Simulation summary

According to r2SCAN on r2SCAN+rVV10 geometries, a C atom (bonded to H, O and C) of intact adsorbed MeCHO on dehydrated amorphous SiO₂ surface exposing strained silicon atoms and bearing 1.4 free OH groups per square nanometer (coverage 0.69 × 10¹⁴ cm⁻²) (remark: one small patch, and a learned potential made the glass; the surface is metastable, as it has a lower form; at best metastable, as a reacted form is lower; less sure, as electrons probably drifted into a level that the hole pulls down) has a Bader charge on C in the core-hole state, including the charge of the hole of -0.11 e and an adsorbate Bader electron gain in the core-hole state (overstates charge transfer) of 0.61.
At the r2SCAN on r2SCAN+rVV10 geometries level, a C atom (in C7H20NSi, which has no bond to the surface; bonded to 3 H and Si; C-Si 1.85 Å; one of 2 alike) of reacted SiMe3(NEt2) (turned into C7H20NSi (with H from the slab, with no bond to the surface)) on Ru(0001)-(1×1)-H with H in all fcc hollows (coverage 0.99 × 10¹⁴ cm⁻²) (remark: other products may be lower; the hole is probably overscreened in this small cell; a charge-transfer final state, so the main line may lie higher) shows a Bader charge on C in the core-hole state, including the charge of the hole of -1.50 e and an adsorbate Bader electron gain in the core-hole state (overstates charge transfer) of 0.46.